DFT results

When the Cu–Ga complex (Cu_i–Ga_Si) in quartz (SiO2) (No. 154) (defect charge -1, electron spin 1/2, point symmetry ~C1) is calculated with DD-PBE0 on HSE06 geometries (remark: this charge is never the stable one), the sum of Cu atomic spin populations is 0.35 electrons, the sum of Ga atomic spin populations is 0.00 electrons, the sum of O atomic spin populations is 0.41 electrons and the sum of Si atomic spin populations is 0.24 electrons.